DFT results

[DFT-HSE06] YScGe4 [No. 13] (remark: doubtful: the cell and its end members may not have kept one structure): alloy formation enthalpy from the I41/amd parent compounds YGe2 and ScGe2 = 18.00 meV/atom
[DFT-PBEsol] Ga4Al2As3P3 [No. 5] (remark: doubtful): static k value = 13.0
[DFT-PBEsol] ordered YSc2.5In0.5N4 [No. 160], neutral Sc vacancy (V(Sc)) (site 2 of 5), 48-atom supercell, referenced to the pure elements: defect formation enthalpy ΔHf = 9.74 eV
[DFT-r2SCAN] Zr2N [I41/amd], (001) surface, 7.1 Å film: DOS within ~0.2 eV of EF = 0.464 states/eV per atom